Calculated properties

Crystal & Symmetry & Case & Functional & p-type PF_max (300 K, τ = 10 fs) [μW/(cm K²)] & p-type PF_max (best axis, 300 K, τ = 10 fs) [μW/(cm K²)] & p-type power factor anisotropy at room temperature (best-axis peak over worst-axis value at the same doping) \\
\hline
AgIn2SbTe2 & I-4m2 & temperature: 300, bands: hse06, doping: 20 & Boltzmann transport at a constant relaxation time (r2SCAN's bands fitted to HSE06's, with spin-orbit coupling) & 4.7 & 4.9 & 1.1 \\